DFT results

isolated slab with 2 metal-atom layers built from bulk P21/c Hf₀.₅Zr₀.₅O₂ in the (001) orientation, bare, with alternating planes of hafnium and zirconium by one-shot HSE06 on r²SCAN+rVV10 orbitals and geometries (remark: not checked against measurements; it may have no barrier to the lower form; only metastable) => surface energy per unit area (mean of both faces) 1.77 J/m^2, energy above the bulk monoclinic (P21/c) polymorph 1471.0 meV per cation
isolated slab with 8 metal-atom layers built from bulk P21/c HfO₂ in the (011) orientation, clean surface, 2×1 supercell by LDA on r²SCAN+rVV10 geometries (remark: not checked against measurements) => surface energy per unit area (mean of both faces) 1.83 J/m^2, energy above the bulk monoclinic (P21/c) polymorph 533.0 meV per cation, unsigned vacuum potential jump ΔV_vac between opposite faces 0.00 eV
unsupported (001) nanosheet comprising 6 cationic layers of orthorhombic Pca21-ZrO₂, P ∥ c, OH⁻(ads) on the P+ face and H⁺(ads) on the P− face, 1 of each per 27 Å² cell by r²SCAN+rVV10 (remark: not checked against measurements) => surface energy per unit area (mean of both faces, relative to the crystal and free H2O at 0 K) 1.41 J/m^2, E_rel w.r.t. monoclinic P21/c bulk and H₂O(g) at 0 K 427.4 meV per cation, parent bulk phase energy with the monoclinic (P21/c) bulk set to zero 34.8 meV per cation